DFT results

LuNiSn (Pnma), r2SCAN structure, axes b < a < c; r²SCAN; specific Sharvin conductance, (001) plane: 0.345 ×10¹⁵ S/m²; specific Sharvin conductance, (100) plane: 0.410 ×10¹⁵ S/m²; specific Sharvin conductance, (010) plane: 0.545 ×10¹⁵ S/m²; specific Sharvin conductance, (110) plane: 0.505 ×10¹⁵ S/m²; specific Sharvin conductance, (101) plane: 0.387 ×10¹⁵ S/m²; specific Sharvin conductance, (011) plane: 0.510 ×10¹⁵ S/m²